ordered KLiMg0.5Zn0.5Te2 (Cm) was studied in PET-OMat-S+D3(BJ) (machine-learned potential), where its volume equals 29.3 Å³/atom.